Calculated properties

r²SCAN run on RhCuZn2(110) surface (Fm-3m, cubic) finished: work function φ = 4.7 eV
r²SCAN run on Fe9Ni2Ir5 (P4/mmm, tetragonal) finished: largest local moment = 3.27 Bohr magnetons, spontaneous magnetization = 1.93 T, absolute DOS spin polarization at EF = 74 %, energy of the lowest non-ferromagnetic order relative to the ferromagnetic state = 21 meV per magnetic atom